Al2 In1 Sc5 [I4/mcm] by r2SCAN -> mean Bader charge (Sc) 1.30 e, mean Bader charge (In) -2.49 e, mean Bader charge (Al) -2.01 e